H out-diffusion at the Si/Ti-terminated TiSi(210) surface, axes b < c < a, the most weakly bound atom of an adsorbed layer of 10.3 H atoms/nm² (10 per cell), with the others left on the surface, from its most stable site up to 2.15 Å deep to that on the surface, no tunneling / RPBE + harmonic transition-state theory on rescaled rev-vdW-DF2 geometries and vibrations (remark: not checked against measurements; the saddle leads to a state with another adatom moved) / log10 k (k in s⁻¹) at 200 °C: 6.8 / log10 k (k in s⁻¹) at 300 °C: 7.9 / log10 k (k in s⁻¹) at 400 °C: 8.7
a-Zn2SiO4, reaction Si-O + H2 → Si-H + H-O of one molecule with one Si-O bond, single Si–O bond (1.62 Å) selected for a low-lying transition state, with the Si under attack coordinated by 4 O and the leaving O coordinated by 1 Si + 2 Zn, angles to the bond 120° and 141°, product state / r²SCAN+rVV10 (remark: a learned potential made the glass; other bonds change too; reducing the cations instead may be far more favourable; the attacked bond doesn't fully break) / distance between the attacked Si and the leaving O: 1.82 angstrom / distance from the molecule-derived attacking H to the attacked Si site: 1.58 angstrom / interatomic distance between the reacting molecule's attacking H and the migrating H: 2.03 angstrom / distance between the leaving O and the transferred H: 1.00 angstrom
O vacancy near the interface of a nitrogen-treated SiO2 layer on Si(001), layer: amorphous SiO2, distance from interface 1: 1.1 Å, bonded atoms: 2 Si / HSE06 (remark: one site in one model; one charge is only metastable; this method missed its lab check; includes rebonding) / configuration coordinate displacement ΔQ for the +1/0 transition: 12.6 amu^½ Å
EtOH adsorbed on graphite(0001), not dissociated, surface concentration 0.77E14 cm-2 / r²SCAN+rVV10 / slab deformation energy: 0.00 eV / deformation energy of the adsorbate: 0.00 eV / adsorbate-slab interaction energy, excluding deformation energies: -0.32 eV / non-local van der Waals contribution to the adsorption energy: -0.20 eV